First-principles data

Fe₅Ga₇Y (space group Imm2, no. 44)
functional: r²SCAN
volume: 14.6 Å³ per atom

ErV3Co3Sn6 (space group P6mm)
functional: r²SCAN
volume: 17.5 Å³ per atom